Simulation summary

Ba3SrHf4O12 in Amm2 (+3.6% biaxial strain in the (001) plane, other dimensions held) was studied in r2SCAN meta-GGA (remark: doubtful), where its frequency of the lowest Γ-point optical mode (negative values denote imaginary frequencies) equals -47.37 cm-1, its one-third of the trace of the high-frequency dielectric tensor equals 4.250 and its orientationally averaged refractive index in the long-wavelength limit equals 2.062.
Within MACE-MPA-0 (machine-learned potential), YNiHgGe₂ in I4̄m2 (+2.25% isotropic strain within the (001) plane) is found to have a frequency of the lowest Γ-point optical mode (negative values denote imaginary frequencies) of -56.48 cm-1.
FeCo4Ge3 in P4/mmm was studied in GGA-PBEsol, where its frequency of the lowest Γ-point optical mode (negative values denote imaginary frequencies) equals 67.50 cm-1.
K2NiF4-type Rb₂MgF₄ in I4/mmm (uniaxial [100] strain of +3%, laterally clamped) was studied in HSE06 hybrid DFT, where its frequency of the lowest Γ-point optical mode (negative values denote imaginary frequencies) equals 76.33 cm-1.
GaAl₂Sb₃ in C222 was studied in r2SCAN meta-GGA, where its frequency of the lowest Γ-point optical mode (negative values denote imaginary frequencies) equals 61.90 cm-1, its orientation-averaged phonon thermal conductivity at 300 K equals 37.65 W m-1 K-1 and its average lattice thermal conductivity of the isotopically pure crystal at 300 K equals 38.38 W m-1 K-1.
L21 ScPd₂In (with the lattice vectors of TiPd₂In) was studied in PET-OMAD-S (machine-learned potential), where its frequency of the lowest Γ-point optical mode (negative values denote imaginary frequencies) equals 115.1 cm-1.
Within HISS, CdY₂Ag in P4/mmm (-2.4% isotropic strain within the (001) plane) is found to have a frequency of the lowest Γ-point optical mode (negative values denote imaginary frequencies) of 78.82 cm-1.
YPd in Cmcm (under uniaxial strain of -2.4% in the [010] direction) was studied in HSE03, where its frequency of the lowest Γ-point optical mode (negative values denote imaginary frequencies) equals 91.30 cm-1.
Within GGA-PBEsol, CaAl₂La in Fm3̄m is found to have a frequency of the lowest Γ-point optical mode (negative values denote imaginary frequencies) of 161.7 cm-1 and an electron mean free path (EMFP) at 300 K of 3.235 nm.
NaHgSbO₄ in I4̄ was studied in HSE12s (remark: doubtful: it relaxed to a cell whose proportions differ from the given one's by over 8%), where its frequency of the lowest Γ-point optical mode (negative values denote imaginary frequencies) equals 43.69 cm-1.
Within r2SCAN+D3(BJ), ordered Hf₀.₂Ti₀.₈S₀.₈Se₁.₂ in P3m1 (under uniaxial strain of -3.6% in the [11̄00] direction) is found to have a frequency of the lowest Γ-point optical mode (negative values denote imaginary frequencies) of 15.19 cm-1.
Within GGA-PBEsol, KNaSe in P4/nmm is found to have a frequency of the lowest Γ-point optical mode (negative values denote imaginary frequencies) of 80.20 cm-1, a one-third of the trace of the high-frequency dielectric tensor of 3.971, an orientationally averaged refractive index in the long-wavelength limit of 1.993 and a refractive index difference ne − no of -0.013.
Within GGA-PBEsol, NbW5Ta2 in I4/mmm is found to have a frequency of the lowest Γ-point optical mode (negative values denote imaginary frequencies) of 141.1 cm-1, a basal-plane resistivity due to electron-phonon scattering at 300 K of 3.756 μΩ-cm, a phonon-induced electrical resistivity in the c direction at 300 K of 3.724 μΩ-cm, an e-ph coupling constant of 0.197 and an electron mean free path (EMFP) at 300 K of 23.14 nm.
Within GGA-PBEsol, Zr₃SnO₈ in P4̄3m is found to have a frequency of the lowest Γ-point optical mode (negative values denote imaginary frequencies) of 118.7 cm-1.
ordered CdGe₀.₅Si₀.₅N₂ in I4̄ (with the lattice vectors of Zn₂GeSiN₄) was studied in r2SCAN+D3(BJ)-ATM, where its frequency of the lowest Γ-point optical mode (negative values denote imaginary frequencies) equals 107.7 cm-1, its one-third of the trace of the high-frequency dielectric tensor equals 5.240, its orientationally averaged refractive index in the long-wavelength limit equals 2.289 and its refractive index difference ne − no equals -0.026.
Sr₂AsBr in R3̄m was studied in WC, where its frequency of the lowest Γ-point optical mode (negative values denote imaginary frequencies) equals 70.85 cm-1.
Ca₆HfSe₂S₆ in Fm3̄m was studied in HISS+SOC, where its frequency of the lowest Γ-point optical mode (negative values denote imaginary frequencies) equals 87.93 cm-1.
LiInP in P3̄m1 was studied in GGA-PBEsol, where its frequency of the lowest Γ-point optical mode (negative values denote imaginary frequencies) equals 57.15 cm-1.
wurtzite-stannite Cu₂CdSiSe₄ was studied in SevenNet-l3i5 (machine-learned potential), where its frequency of the lowest Γ-point optical mode (negative values denote imaginary frequencies) equals 39.87 cm-1.
Within EAM (force field), Ag3Al5 in Amm2 (remark: doubtful: it relaxed to a cell whose proportions differ from the given one's by over 8%) is found to have a frequency of the lowest Γ-point optical mode (negative values denote imaginary frequencies) of 73.62 cm-1.
Within r2SCAN meta-GGA, ordered In₀.₅GaAl₀.₅O₃ in R3̄ is found to have a frequency of the lowest Γ-point optical mode (negative values denote imaginary frequencies) of 116.1 cm-1, a one-third of the trace of the high-frequency dielectric tensor of 3.724, an orientationally averaged refractive index in the long-wavelength limit of 1.930 and a refractive index difference ne − no of -0.155.
Within r2SCAN meta-GGA, ordered Cd₀.₂₅Zn₀.₅Hg₀.₂₅Se₀.₂₅Te₀.₇₅ in Cm (-1% isotropic strain within the (001) plane) is found to have a frequency of the lowest Γ-point optical mode (negative values denote imaginary frequencies) of 22.36 cm-1.
Si₄C₃Ge in I4̄2m (under uniaxial strain of +1% in the [110] direction) was studied in GGA-PBEsol, where its frequency of the lowest Γ-point optical mode (negative values denote imaginary frequencies) equals 207.3 cm-1.
Within PET-OMat-S (machine-learned potential), Bi₂SnO₅ in Cmc2₁ is found to have a frequency of the lowest Γ-point optical mode (negative values denote imaginary frequencies) of 60.65 cm-1.